rev-vdW-DF2 gives Al(CH3)2Cl/RuAl(100) (Al termination, CO precoverage 11.2 nm⁻²) (slab cell with a surface area of 1.07 nm²) (remark: a rough estimate, and no saddle) an E_pen through the adlayer (relative to the gas phase) of 2.74 eV.
optB88-vdW//rev-vdW-DF2 predicts that Sc(N(CH3)2)3 adsorbed on Al/Sc-terminated Al3Sc(111) precovered with 5.4 C2H5 per nm² (slab cell with a surface area of 2.03 nm²) (remark: a rough estimate, and no saddle; the path's top lies elsewhere) has an E_pen through the adlayer (relative to the gas phase) of 1.25 eV.